Co solute at the fcc Rh Σ5 (001) twist boundary, on Rh sites, solute coverage 1.38 atoms/nm² | LDA + Landauer transport (remark: the same calculation in r2SCAN missed its lab check on pure metals' clean boundaries; what a magnetic solute adds depends strongly on the functional; may not be converged) | RA of the spin-up channel alone: 0.893 fΩ m² | spin-down channel area-specific resistance: 0.859 fΩ m²
Co at the Σ11 (332)[11̄0] STGB of Cu (fcc), on Cu sites, solute coverage 0.83 atoms/nm² | PBEsol + Landauer transport (remark: the same calculation in r2SCAN missed its lab check on pure metals' clean boundaries; the solute hardly binds there; the solute's site lies off the boundary plane; what a magnetic solute adds depends strongly on the functional; may not be converged) | RA of the spin-up channel alone: 0.388 fΩ m² | spin-down channel area-specific resistance: 0.643 fΩ m²
bcc Mo(110) / 44.3 O atoms per nm² / bcc W(110) junction, listed bottom to top, strain ≤ 0.3%, close-packed rows parallel | LDA + Landauer transport (remark: the same calculation in r2SCAN missed its lab check on sharp joins of pure metals; an idealized interface; its magnetic state is unsure; a lower structure may exist) | RA of the spin-up channel alone: 12.4 fΩ m² | spin-down channel area-specific resistance: 12.2 fΩ m²
hcp Ti (112̄3)[11̄00] symmetric tilt boundary | r2SCAN + Landauer transport (remark: this method missed its lab check; may depend on the cell's size; its magnetic state is unsure) | RA of the spin-up channel alone: 9.01 fΩ m² | spin-down channel area-specific resistance: 10.3 fΩ m²